First-principles data

| compound | symmetry | functional | result |
|---|---|---|---|
| KSr2Cd2Sb3 | Pnma | r2SCAN | r2SCAN band gap before spin-orbit correction 0.47 eV |
| Ba2Ni7P4 | Pmn21 | r2SCAN | electronic DOS at the Fermi energy 0.65 per eV per atom |
| Na5AlO4 | Pbca, No. 61 | r2SCAN shifted to the HSE06 gap | static refractive index n(0) 1.57; high-frequency dielectric constant 2.46; real part of the complex refractive index at 589 nm 1.60; optical birefringence (λ → ∞) 0.014; birefringence at a wavelength of 589 nm 0.015; reciprocal dispersive power 31 |
| Ir2GaAl | P4/mmm, No. 123 | r2SCAN | mean atoms-in-molecules (AIM) basin volume for Ir 20.3 Å³; mean atoms-in-molecules (AIM) basin volume for Ga 9.7 Å³; mean atoms-in-molecules (AIM) basin volume for Al 4.2 Å³ |
| WFe4Ni15 | P4/mmm, No. 123 | r2SCAN | N(E_F) with SOC 0.59 per eV per atom; cohesive energy with SOC 4.81 eV atom⁻¹ |
| Sc3HfAl8 | P3m1, No. 156 | r2SCAN | V/N 17.7 Å³/atom |
| BaZnS2 | Pnma | r2SCAN+rVV10 | average electron effective mass 0.46 m₀ |
| HgRu2O6 | P-31m, No. 162 | HSE06 | calculated direct band gap 1.56 eV |
| V5WRh2 | Amm2, No. 38 | r2SCAN | ρ × λ (worst axis) 13.3 ×10⁻¹⁶ Ω m²; current spin polarization -22 % |
| V2IrAl | F-43m, No. 216 | r2SCAN+SOC | orbital magnetic moment of iridium with spins along the a axis 0.023 μ_B; orbital magnetic moment of aluminum with spins along the a axis -0.005 μ_B |
| Pd9Au2Zn | P4/mmm | r2SCAN | intraband plasma frequency 5.43 eV; rms band velocity at the Fermi level 3.96 ×10⁵ m/s; resistivity–mean free path product (ρλ) 8.43 ×10⁻¹⁶ Ω m²; minimum plasma frequency 5.04 eV; maximum plasma frequency 5.61 eV; electrical resistivity times electron mean free path (ρ·λ) for transport along the best axis 8.05 ×10⁻¹⁶ Ω m² |
| Sc2Pd3Ga | P-3m1, No. 164 | r2SCAN | Bader partial charge averaged over Sc sites 1.63 e; Bader partial charge averaged over Pd sites -1.14 e; Bader partial charge averaged over Ga sites 0.16 e |